Simulation summary

We ran r2SCAN+rVV10//rev-vdW-DF2 on CH2CCHCCH adsorbed on Al/Ir-terminated IrAl(110) (remark: the same calculation in rev-vdW-DF2 missed its lab check) and found that its ΔE$_{ads}$ (negative for stable adsorption) is -4.08 eV and its reaction energy of formation from gaseous CH$_{4}$ and gaseous H$_{2}$ is 6.25 eV.

When the NH$_{2}$ adsorption complex on an isolated two-dimensional WS$_{2}$ single layer (adsorbed as the whole molecule, 0.72 per square nanometre) is calculated with HSE06-D3//r2SCAN+rVV10 (remark: not checked against measurements), the binding energy to the surface (negative if bound) is -0.20 eV.